DFT results

DFT-PBEsol predicts that LuLa3O (space group Pm-3m) has a formation energy of -1.2 eV per atom.
PET-OMAD-S+D3(BJ) (machine-learned potential) gives trigonal H6 Mg1 Pb1 Sr1 (space group No. 156) ([0001]–[1-100] shear strain: +3.6%) an energy relative to the unstrained cell of 1.477 meV/atom and a shear stress of 1.243 GPa.
MS-PBEl gives trigonal C4 Cr1 Mo1 Si2 (space group No. 156) (keeping the NbMoSi2C4 lattice) a calculated band gap of 0.0 eV.
DFT-PBEsol gives Rb2VBr2I4 (space group I4/mmm) a largest spin moment on one atom of 1.094 μB.
r2SCAN+D3(BJ) gives Zr3PtS8 (space group P-3m1) (remark: doubtful) a lattice constant c of 22.66 Å.
DFT-PBEsol gives hexagonal Au1 Ni3 Sn2 (space group No. 191) (P6/mmm ordering, 33% unlike pairs) (remark: doubtful) a density of states within about 0.4 eV of the Fermi level of 0.567 states/eV per atom and an energy relative to the P6/mmm order with 67% unlike pairs of -34.02 meV/atom.
DFT-PBEsol predicts that rhombohedral C3 Lu1 N1 Y7 (space group No. 160) has a volume of 21 Å³ per atom.
PBEsol+DMFT predicts that In6MoO12 (space group R-3) has a calculated band gap of 2.8 eV.
r2SCAN-L gives Zn8SeS3Te4 (space group C2) a calculated band gap of 1.7 eV.
PET-OMat-S (machine-learned potential) predicts that tetragonal Ge1 Ir1 Nb1 (space group No. 111) (remark: without LO-TO splitting) has a highest zone-center phonon frequency of 284 cm⁻¹.
DFT (r2SCAN) gives hexagonal B1 C1 Fe2 (space group No. 187) (keeping the Ru2BC lattice) a density of states within about 0.4 eV of the Fermi level of 0.584 states/eV per atom, a spin polarisation near the Fermi level of -39.54 % and a largest spin moment on one atom of 2.442 μB.
PET-OMAD-S (machine-learned potential) predicts that trigonal Mg3 Se1 Te2 (space group No. 164) has a formation energy of -1.0 eV per atom.
DFT (r2SCAN) gives trigonal Hg1 S5 Se1 Zn5 (space group No. 156) (-0.8% uniaxial strain parallel to [0001]) a calculated band gap of 1.5 eV.
PBEsol+SOC predicts that cubic Ni1 O4 Sr3 (space group No. 221) (remark: not the ground state) has a net magnetic moment of 0.2 μB per atom.
AM05 gives hexagonal As1 Mn1 Ti1 (space group No. 189) (120° magnetically ordered state) a net magnetic moment of 0.0 μB per atom.
DFT-PBEsol gives MgS2 (space group Pa-3) a lowest optical phonon at the zone centre (negative if imaginary) of 113.4 cm⁻¹, a mean electronic relative permittivity of 5.882, a long-wavelength refractive index (mean over directions) of 2.425 and a birefringence (extraordinary less ordinary index) of 0.000.